- Fe₂PtPd₄Ni₅ [Pm, monoclinic]: DFT (PBEsol) volume 12.5 Å³ per atom
- Au₃Ga [Immm, orthorhombic]: r2SCAN meta-GGA volume 17.3 Å³ per atom
- PbCd₅S₄Se₂ [P3m1, trigonal]: BEEF-vdW hole mass (harmonic mean over directions) 0.427 m_e
- Na₂SrMnP₂O₈ [P3̄m1, trigonal], constrained to the Na₂BaMnP₂O₈ lattice: revTPSS net moment 0.36 μB per atom
- Ca₂GeS₄ [P2₁/m, monoclinic]: DFT (PBEsol) calculated band gap 2.00 eV
- C₁₄H₁₆Cu₂N₈S₄ [P1̄, triclinic]: MN15 net moment 0.05 μB per atom
- C₄H₅N₃O₂ [P1, triclinic], at a pressure of 4 GPa: r2SCAN+D3(BJ)-ATM (remark: doubtful) mean electron mass 2.45 electron masses
- Cu3VSe2Te2 [R3m]: SCAN+rVV10 (remark: doubtful: it includes the strain energy of another functional's geometry) energy relative to the Cmm2 order 2.688 meV/atom
- TiAu3 [Pm-3m]: DFT (PBEsol) net moment 0.42 μB per atom
- cubic AlBiO₃: DFT-LDA calculated smallest direct gap 1.709 eV
- PbFe₂F₆ [P3̄1m, trigonal]: SevenNet-l3i5 (machine-learned potential) (remark: doubtful: it relaxed to a cell whose proportions differ from the given one's by over 8%; without LO-TO splitting) top optical phonon 375 cm⁻¹
- Nb₂Co₈NiGa [P3m1, trigonal]: MACE-MPA-0 (machine-learned potential) energy of formation -0.08 eV per atom